With PBE, we obtain for WCs$_2$Br$_3$Cl$_3$ in R$\bar{3}$m, #166 (2/2 SL) an enthalpy of formation of -1.34 eV/atom.

Calculations on an atomically thin sheet of GaSe with PBEsol+D3(BJ) yield an enthalpy of formation of -0.44 eV/atom.

With PBE, we obtain for Cs2Ta2Se3S3 in P3m1 (1 + 1 superlattice) (remark: doubtful: it includes the strain energy of another functional's geometry) an enthalpy of formation of -1.08 eV/atom.

With AM05, we obtain for Ruddlesden–Popper Ta$_2$SrLi$_2$O$_7$ in I4/mmm, #139 an enthalpy of formation of -2.86 eV/atom.